Simulation summary

ZrSi$_2$ (#63), Ir impurity, chemical potentials bounded by the elemental phases or spontaneous vacancy formation, competing compounds not considered; RPBE on r2SCAN geometries (remark: the same calculation in r2SCAN missed its lab check); equilibrium activation energy of diffusion by Si vacancies, from its most stable site (Zr-rich) 1.64 eV; equilibrium activation energy of diffusion by Si vacancies, from its most stable site (Si-rich) 3.22 eV
NiSi (#62), K impurity, chemical potentials bounded by the elemental phases or spontaneous vacancy formation, competing compounds not considered; PBEsol on r2SCAN geometries (remark: the same calculation in r2SCAN missed its lab check; this route is in doubt); equilibrium activation energy of diffusion by Si vacancies, from its most stable site (Ni-rich) 1.18 eV; equilibrium activation energy of diffusion by Si vacancies, from its most stable site (Si-rich) 2.36 eV